{"formula": "LuB3C3", "sg": "#193", "xc": "r²SCAN", "crystallographic density D_x [g/cc]": 5.28, "ΔE vs. competing phases [meV/atom]": 53, "crystal binding energy relative to isolated atoms [eV/atom]": 6.88, "density of states at the Fermi energy [per eV per atom]": 0.01}
{"formula": "BaBe12B", "sg": "Fm-3c", "xc": "r²SCAN", "mean atomic volume [Å3/atom]": 10.3}